Calculations on NH<sub>2</sub>* → NH* + H* on C49 TiSi<sub>2</sub>(021) (Si-terminated, a < c < b setting) with RPBE//rev-vdW-DF2 (remark: not checked against measurements) yield a reaction energy (each species adsorbed separately) of 0.25 eV.
Calculations on the gas-phase reaction Mg(NEt2)2 → MgH(NEt2) + EtN=CHMe with transition-state theory on ωB97M-V//PBE0-D3(BJ) (remark: not checked against measurements; the saddle lies below the separated products) yield a log10 of the high-pressure rate constant in s⁻¹ (200 °C) of -0.8, a log10 of the high-pressure rate constant in s⁻¹ (300 °C) of 1.7 and a log10 of the high-pressure rate constant in s⁻¹ (400 °C) of 3.5.